HSE gives substitutional In on the Ge site in a freestanding puckered GeS monolayer (remark: not checked against measurements) a formation energy when neutral (from solid In and diamond-structure Ge) of 0.19 eV.

rev-vdW-DF2 gives the tungsten adatom defect on an unsupported 2H-WSe$_{2}$ monolayer with 2% in-plane biaxial tensile strain (remark: the same atoms are lower as another defect; not checked against measurements) a ΔH$_{f}$(q = 0) vs bcc W of 5.62 eV, a formation energy at q = 0 under tungsten-rich conditions of 5.62 eV and a formation energy at q = 0 under selenium-rich conditions of 7.07 eV.

HSE predicts that Fe substituting for W adjacent to V_S in free-standing monolayer 2H-WS$_{2}$ (remark: a hybrid suits the metal reservoir poorly; not checked against measurements) has a formation energy when neutral (from bcc Fe, bcc W and α-S) of 5.45 eV.

HSE predicts that Hf adatom on free-standing monolayer h-BN (remark: not checked against measurements) has a neutral-defect formation energy with μ_Hf from hcp Hf of 5.79 eV.

rev-vdW-DF2 predicts that In-substitutional Cu in freestanding ML InSe (remark: a lower bound, as the guest's own compounds aren't counted; not checked against measurements) has a formation energy of the neutral defect, In-rich, relative to face-centred cubic Cu of 1.57 eV and a formation energy of the neutral defect, Se-rich, relative to face-centred cubic Cu of 0.68 eV.

rev-vdW-DF2 gives Ta_Mo point defect in suspended monolayer 2H-MoSe$_{2}$ (remark: not checked against measurements) an E$_{form}$ (neutral) relative to body-centered cubic Ta and Mo of -0.20 eV.

rev-vdW-DF2 predicts that Y_Te point defect in suspended monolayer 2H-MoTe$_{2}$ (remark: a lower bound, as the guest's own compounds aren't counted; not checked against measurements) has an E$_{f}$(q = 0), Mo-rich, μ_Y = μ(hcp Y) of 0.78 eV and an E$_{f}$(q = 0), Te-rich, μ_Y = μ(hcp Y) of 1.04 eV.

r2SCAN+rVV10 predicts that Ga on Sn's site in free-standing monolayer 1T-SnS2 (remark: not checked against measurements) has a q = 0 formation energy w.r.t. solid Ga and α-Sn of 1.17 eV.